Computed values

| formula | space group | case | theory | remark | surface energy σ [J m⁻²] |
|---|---|---|---|---|---|
| Na2Li2TeSe | R3m | (11-20) surface plane, 4.7 Å thin film | PBEsol+D3(BJ) | doubtful: it includes the strain energy of another functional's geometry | 0.43 |
| ordered Ga0.5Al0.5N | Cm | (0 1 0) surface plane, 7.9 Å thin film | PET-OMat-S+D3(BJ) (machine-learned potential) | - | 2.40 |